compound	method	result
GaSb under +1.5% strain	golden rule on k·p from HSE with spin-orbit coupling, exact exchange interpolated by composition	radiative coefficient B 2.35 10⁻¹⁰ cm³/s
GaInSb2 under −2% strain	VASP (mBJ)	radiative coefficient B 0.672 10⁻¹⁰ cm³/s; log10 of the direct electron Auger coefficient C_n -26.62 cm⁶/s; lower of the Γ–X and Γ–L valley separations 0.247 eV
GaIn3Sb4 under −0.5% strain	golden rule on k·p from HSE with spin-orbit coupling, exact exchange interpolated by composition	radiative coefficient B 0.518 10⁻¹⁰ cm³/s
In4As3Sb under −1% strain	VASP (HSE06, coarse mesh)	radiative coefficient B 0.183 10⁻¹⁰ cm³/s; log10(direct Auger coefficient C_p) -25.92 cm⁶/s; lower of the Γ–X and Γ–L valley separations 0.935 eV
Ga4As3Sb	VASP (mBJ)	radiative coefficient B 0.335 10⁻¹⁰ cm³/s; log10 of the direct electron Auger coefficient C_n -29.61 cm⁶/s; lower of the Γ–X and Γ–L valley separations 0.316 eV
In2AsP at −1% strain	VASP (HSE06, coarse mesh)	radiative coefficient B 0.858 10⁻¹⁰ cm³/s; log10 of the direct electron Auger coefficient C_n -30.40 cm⁶/s; lower of the Γ–X and Γ–L valley separations 0.921 eV
Ga4AsSb3 under −2% strain	VASP (mBJ)	radiative coefficient B 0.856 10⁻¹⁰ cm³/s; log10(direct Auger coefficient C_p) -28.73 cm⁶/s; lower of the Γ–X and Γ–L valley separations -0.334 eV
GaIn3As3P at +2% strain	golden rule on k·p from HSE with spin-orbit coupling, exact exchange interpolated by composition	radiative coefficient B 0.783 10⁻¹⁰ cm³/s